| Compound | Space group | Case | Functional | Result |
|---|---|---|---|---|
| TaWMoP3 | P-6m2 | ordered P-6m2 structure with 14% unlike-atom pairs | SevenNet-l3i5 (machine-learned potential) | polycrystalline shear modulus in the Voigt-Reuss-Hill approximation 96.91 GPa; E_Hill 256.0 GPa; highest zone-center phonon frequency of the computed cell 434.9 1/cm; total-energy difference E − E(ordered P3m1) 2.728 meV/atom |
| Ga2InN3 | P-3m1 | +2% [11-20] uniaxial strain | PET-OMat-S+D3(BJ) (machine-learned potential) | mean atomic volume 10.7 Å3/atom |